Simulation summary

Crystal	Symmetry	Functional	Theoretical band gap [eV]
CsNaIn2Br4	P2/m, no. 10	hybrid DFT (HSE06)	2.8